{"compound": "La2SiCl2", "space_group": "R-3m, #166", "system": "temperature: 300", "method": "r²SCAN+D4", "highest directional κ_L at 300 K (r2SCAN+vdW) [W/mK]": 7.8, "300 K lattice thermal conductivity (LTC) in the lowest-κ direction from r2SCAN Boltzmann transport calculations [W/mK]": 0.70, "κ_lat anisotropy (most conductive over least conductive direction) at T = 300 K in r2SCAN with a dispersion correction": 11.2, "average LTC at 300 K excluding isotope scattering, from r2SCAN Boltzmann transport calculations [W/mK]": 5.50, "mean relative phonon linewidth at 300 K (dispersion-corrected r2SCAN) [%]": 1.7, "proportion of κ_L due to wave-like phonon tunnelling at 300 K (Boltzmann equation, r2SCAN) [%]": 1}
{"compound": "lanthanum oxide iodide (LaOI)", "space_group": "P4/nmm, #129", "method": "r²SCAN+D4", "highest directional κ_L at 300 K (r2SCAN+vdW) [W/mK]": 8.1, "four-phonon contribution to the total scattering rate of heat-carrying phonons at 300 K (BTE, r2SCAN) [%]": 10}
{"compound": "lutetium oxide iodide (LuOI)", "space_group": "R-3m, #166", "system": "temperature: 300", "method": "r²SCAN+rVV10", "highest directional κ_L at 300 K (r2SCAN+vdW) [W/mK]": 13.2, "average LTC at 300 K excluding isotope scattering, from r2SCAN Boltzmann transport calculations [W/mK]": 9.22, "four-phonon contribution to the total scattering rate of heat-carrying phonons at 300 K (BTE, r2SCAN) [%]": 7, "MFP below which phonons contribute 50% of κ_lat at 300 K (r²SCAN, BTE) [nm]": 39.6}
{"compound": "MgGa2As2Se2S2", "space_group": "P-3m1, #164", "system": "temperature: 300", "method": "r²SCAN+rVV10", "highest directional κ_L at 300 K (r2SCAN+vdW) [W/mK]": 25.3, "average LTC at 300 K excluding isotope scattering, from r2SCAN Boltzmann transport calculations [W/mK]": 17.78, "four-phonon contribution to the total scattering rate of heat-carrying phonons at 300 K (BTE, r2SCAN) [%]": 11, "MFP below which phonons contribute 50% of κ_lat at 300 K (r²SCAN, BTE) [nm]": 79.5}
{"compound": "Sn3Se2S4", "space_group": "P-3m1", "system": "temperature: 300", "method": "r²SCAN+rVV10", "highest directional κ_L at 300 K (r2SCAN+vdW) [W/mK]": 12.1, "average LTC at 300 K excluding isotope scattering, from r2SCAN Boltzmann transport calculations [W/mK]": 8.38, "four-phonon contribution to the total scattering rate of heat-carrying phonons at 300 K (BTE, r2SCAN) [%]": 4, "MFP below which phonons contribute 50% of κ_lat at 300 K (r²SCAN, BTE) [nm]": 43.8}
{"compound": "dysprosium oxide chloride (DyOCl)", "space_group": "R-3m, #166", "system": "temperature: 300", "method": "r²SCAN+rVV10", "highest directional κ_L at 300 K (r2SCAN+vdW) [W/mK]": 19.4, "average LTC at 300 K excluding isotope scattering, from r2SCAN Boltzmann transport calculations [W/mK]": 13.65, "four-phonon contribution to the total scattering rate of heat-carrying phonons at 300 K (BTE, r2SCAN) [%]": 4, "MFP below which phonons contribute 50% of κ_lat at 300 K (r²SCAN, BTE) [nm]": 46.1}
{"compound": "La2GeCl2", "space_group": "R-3m, #166", "system": "temperature: 300", "method": "r²SCAN+D4", "highest directional κ_L at 300 K (r2SCAN+vdW) [W/mK]": 7.2, "300 K lattice thermal conductivity (LTC) in the lowest-κ direction from r2SCAN Boltzmann transport calculations [W/mK]": 0.70, "κ_lat anisotropy (most conductive over least conductive direction) at T = 300 K in r2SCAN with a dispersion correction": 10.3, "average LTC at 300 K excluding isotope scattering, from r2SCAN Boltzmann transport calculations [W/mK]": 5.12, "mean relative phonon linewidth at 300 K (dispersion-corrected r2SCAN) [%]": 1.2, "proportion of κ_L due to wave-like phonon tunnelling at 300 K (Boltzmann equation, r2SCAN) [%]": 1}
{"compound": "hafnium triselenide (HfSe3)", "space_group": "P2_1/m, #11", "method": "r²SCAN+D4", "highest directional κ_L at 300 K (r2SCAN+vdW) [W/mK]": 8.0, "four-phonon contribution to the total scattering rate of heat-carrying phonons at 300 K (BTE, r2SCAN) [%]": 12}
{"compound": "PtHf2Se4S2", "space_group": "P-3m1, #164", "method": "r²SCAN+D4", "highest directional κ_L at 300 K (r2SCAN+vdW) [W/mK]": 24.3, "four-phonon contribution to the total scattering rate of heat-carrying phonons at 300 K (BTE, r2SCAN) [%]": 7}
{"compound": "TaOI2", "space_group": "C2/m, #12", "system": "temperature: 300", "method": "r²SCAN+rVV10", "highest directional κ_L at 300 K (r2SCAN+vdW) [W/mK]": 24.0, "300 K lattice thermal conductivity (LTC) in the lowest-κ direction from r2SCAN Boltzmann transport calculations [W/mK]": 0.87, "κ_lat anisotropy (most conductive over least conductive direction) at T = 300 K in r2SCAN with a dispersion correction": 27.4, "average LTC at 300 K excluding isotope scattering, from r2SCAN Boltzmann transport calculations [W/mK]": 12.41, "mean relative phonon linewidth at 300 K (dispersion-corrected r2SCAN) [%]": 1.0, "proportion of κ_L due to wave-like phonon tunnelling at 300 K (Boltzmann equation, r2SCAN) [%]": 1}
{"compound": "LiLaOI2", "space_group": "P4/nmm, #129", "system": "temperature: 300", "method": "r²SCAN+D4", "highest directional κ_L at 300 K (r2SCAN+vdW) [W/mK]": 3.4, "300 K lattice thermal conductivity (LTC) in the lowest-κ direction from r2SCAN Boltzmann transport calculations [W/mK]": 0.22, "κ_lat anisotropy (most conductive over least conductive direction) at T = 300 K in r2SCAN with a dispersion correction": 15.5, "average LTC at 300 K excluding isotope scattering, from r2SCAN Boltzmann transport calculations [W/mK]": 2.37, "mean relative phonon linewidth at 300 K (dispersion-corrected r2SCAN) [%]": 2.8, "proportion of κ_L due to wave-like phonon tunnelling at 300 K (Boltzmann equation, r2SCAN) [%]": 4}
{"compound": "NbO2Br2", "space_group": "P-1, #2", "system": "temperature: 300", "method": "r²SCAN+rVV10", "highest directional κ_L at 300 K (r2SCAN+vdW) [W/mK]": 3.1, "average LTC at 300 K excluding isotope scattering, from r2SCAN Boltzmann transport calculations [W/mK]": 2.11, "four-phonon contribution to the total scattering rate of heat-carrying phonons at 300 K (BTE, r2SCAN) [%]": 15, "MFP below which phonons contribute 50% of κ_lat at 300 K (r²SCAN, BTE) [nm]": 3.3}
{"compound": "ZrBrCl", "space_group": "P-3m1, #164", "system": "temperature: 300", "method": "r²SCAN+rVV10", "highest directional κ_L at 300 K (r2SCAN+vdW) [W/mK]": 25.4, "average LTC at 300 K excluding isotope scattering, from r2SCAN Boltzmann transport calculations [W/mK]": 18.22, "r2SCAN Boltzmann-equation mean phonon linewidth relative to frequency at 300 K [%]": 0.5, "MFP below which phonons contribute 50% of κ_lat at 300 K (r²SCAN, BTE) [nm]": 56.9}